NiCuAg3 in Cm
functional: r²SCAN
shortest Ni nearest-neighbour distance: 2.671 Å
maximum distance from Ni to its first-shell neighbors: 2.831 Å

Nb8Ni3Ru in C2/m
functional: r²SCAN
shortest Ni nearest-neighbour distance: 2.612 Å
maximum distance from Ni to its first-shell neighbors: 2.835 Å